Simulation summary

r²SCAN on HSE06 geometries gives a complex of a F-for-O substitution and a Ta-for-Hf substitution in ordered Hf₀.₅Zr₀.₅O₂ (Pc) (polar orthorhombic phase, Hf and Zr in alternate (001) planes, charge -1, spin 1/2, on the O site with 2 Hf and 2 Zr at a mean 2.19 Å, about C1 symmetry, nucleus: Ta with 6 O at 1.99 to 2.42 Å and 1 Zr at 2.91 Å, part of the defect and with the most spin) (remark: transition-metal guests' couplings missed their lab check; this charge is never the stable one; the orbital term is left out, and may be large; the isotropic part lacks core polarization; in a test radical the isotropic part was over 25% off the all-electron value) an axial component b of the ¹⁸¹Ta hyperfine tensor (A∥ = A_iso + 2b) of 36.1 MHz.

r²SCAN on HSE06 geometries gives a complex of a Ta-for-Sn substitution and a Sn-site vacancy in tetragonal rutile O₂Sn (charge -2, spin 1/2, about C1 symmetry, nucleus: Ta with 6 O at 1.82 to 2.15 Å, part of the defect, 5.03 Å from the atom with the most spin) (remark: transition-metal guests' couplings missed their lab check; the isotropic part lacks core polarization; in a test radical the isotropic part was over 25% off the all-electron value) an axial component b of the ¹⁸¹Ta hyperfine tensor (A∥ = A_iso + 2b) of 0.08 MHz.

PBEsol on HSE06 geometries predicts that Ta on Ga's site in beta-Ga2O3 (C2/m) (charge +1, spin 1/2, on the Ga site with 6 O at a mean 2.00 Å, about Cs symmetry, nucleus: Ta with 6 O at 1.97 to 2.14 Å, part of the defect and with the most spin) (remark: transition-metal guests' couplings missed their lab check; sensitive to the k-mesh; rough, as it's sensitive to the k-mesh; the orbital term is left out, and may be large; the isotropic part lacks core polarization) has an axial component b of the ¹⁸¹Ta hyperfine tensor (A∥ = A_iso + 2b) of -50.1 MHz.

r²SCAN on HSE06 geometries gives Ta on Zr's site next to Y on Zr's site in monoclinic ZrO2 (P21/c) (charge +1, spin 1/2, about C1 symmetry, nucleus: Ta with 7 O at 1.91 to 2.23 Å, part of the defect, 3.71 Å from the atom with the most spin) (remark: transition-metal guests' couplings missed their lab check; the isotropic part lacks core polarization; in a test radical the isotropic part was over 25% off the all-electron value) an axial component b of the ¹⁸¹Ta hyperfine tensor (A∥ = A_iso + 2b) of 0.16 MHz.